Calculated properties

Calculations on Lu2TaNbO8 (No. 5) with LAK (remark: doubtful: it includes the strain energy of another functional's geometry) yield an E_mix (ref. LuTaO4 and LuNbO4, both C2/c) of 0.480 meV per atom.